a C dangling bond (backed by three C, a C on a Si site of the top layer) near the interface of SiO2 on the polar faces of 4H-SiC (model 4), 0.9 Å into the 4H-SiC from interface 1, the Si face, (0001), of 4H-SiC against SiO2, total charge -1, reaction: C-H → bare C + H in a nearby bond / r²SCAN (remark: one path at one site in one model; the bonds that change differ from those named; the same calculation in HSE06 missed its lab check) / energy of the transition state relative to the neutral passivated site alone and an electron at the conduction edge of 4H-SiC 4.89 eV